| Crystal | Space group | System | Theory | Remark | Result |
|---|---|---|---|---|---|
| AuSbS₂ | P3m1, No. 156 | at 0.5 GPa | PBEsol | - | atomic volume 25 Å³ per atom |
| AgPtCu | P3m1, No. 156 | - | PET-OMat-S (machine-learned potential) | without LO-TO splitting | highest phonon wavenumber at q = 0 (without LO–TO splitting) 214 cm-1 |
| Mn₂SnMoO₇ | Cm, No. 8 | +1% biaxial strain in the (001) plane | MACE-MPA-0 (machine-learned potential) | doubtful: it relaxed to a cell whose proportions differ from the given one's by over 8% | atomic volume 15 Å³ per atom |
| ordered AlTe₀.₅S₀.₅ | Fmmm, No. 69 | - | PET-MAD-S 1.6 (machine-learned potential) | - | minimum optical phonon frequency ω_min at the Γ point (imaginary modes negative) -110.2 cm-1 |